| formula | space group | system | method | remark | result |
|---|---|---|---|---|---|
| LaMnTiGe2 | I-4m2 | (100) surface, 4.1 Å film | DFT-PBEsol | doubtful | N(E) within ~0.2 eV of E$_F$ 0.918 states/eV per atom; spin polarization ratio near the Fermi energy -27.19 %; largest atomic spin magnetic moment 2.233 Bohr magnetons |
| hexagonal InAuZr | P6$_3$/mmc | - | DFT (r2SCAN) | - | N(E) within ~0.2 eV of E$_F$ 0.326 states/eV per atom |
| GaAgPd$_2$ | - | thin film exposing the (110) face, thickness ≈ 8 Å | hybrid DFT (HSE06) | - | N(E) within ~0.2 eV of E$_F$ 0.217 states/eV per atom |
| (100) monoclinic GaPt$_2$Zr$_2$ surface | C2/c | 8.8 Å thin film | r2SCAN+SOC | - | N(E) within ~0.2 eV of E$_F$ 0.627 states/eV per atom |
| (100) tetragonal Rh$_3$Ir surface | I4/mmm | 9.5 Å thin film | DFT (r2SCAN) | doubtful | N(E) within ~0.2 eV of E$_F$ 1.346 states/eV per atom |
| trigonal AlCoIr$_2$ | P3m1 | - | DFT-PBEsol | - | N(E) within ~0.2 eV of E$_F$ 1.103 states/eV per atom; average Fermi velocity 2.728 10⁵ m/s; spin polarization ratio near the Fermi energy -9.76 %; G$_{VRH}$ 136.4 GPa; isotropic Young's modulus in the Voigt–Reuss–Hill (VRH) scheme 347.8 GPa; second-order elastic constant C$_{11}$ 475.6 GPa |
| (11-20) hexagonal IrTiGe surface | P-6m2 | 10.6 Å thin film | WC | - | N(E) within ~0.2 eV of E$_F$ 0.950 states/eV per atom |
| TiW | Cmme | (110) surface, 7.7 Å film | BEEF-vdW | - | N(E) within ~0.2 eV of E$_F$ 1.327 states/eV per atom |
| (001) monoclinic Au$_2$Ca$_5$ surface | C2/c | 7.6 Å thin film | DFT-PBEsol | - | N(E) within ~0.2 eV of E$_F$ 0.750 states/eV per atom |
| tetragonal Pt$_2$Rh$_5$ | I4/mmm | - | DFT (r2SCAN) | - | N(E) within ~0.2 eV of E$_F$ 1.413 states/eV per atom |
| (110) tetragonal Pd$_4$P surface | I4$_1$/a | 7.2 Å thin film | r2SCAN+rVV10 | - | N(E) within ~0.2 eV of E$_F$ 0.473 states/eV per atom |
| SrCaNb2O6 | I-42m | (100) surface, 11.2 Å film | HSE12s | - | N(E) within ~0.2 eV of E$_F$ 0.321 states/eV per atom |
| (001) tetragonal Al$_5$V$_4$ surface | I4/mmm | 5.3 Å thin film | DFT-PBEsol | - | N(E) within ~0.2 eV of E$_F$ 0.956 states/eV per atom |
| (100) orthorhombic SnNi$_2$Sb surface | Pmmn | 11.9 Å thin film | HISS+SOC | - | N(E) within ~0.2 eV of E$_F$ 0.398 states/eV per atom |
| hexagonal InAu$_2$Y | P6$_3$/mmc | - | r2SCAN+SOC | - | N(E) within ~0.2 eV of E$_F$ 0.451 states/eV per atom |
| AlB2-type CrB2 | P6/mmm | (11-20) surface, 7.4 Å film | DFT (LDA) | - | N(E) within ~0.2 eV of E$_F$ 0.620 states/eV per atom; spin polarization ratio near the Fermi energy -6.04 %; largest atomic spin magnetic moment 0.800 Bohr magnetons |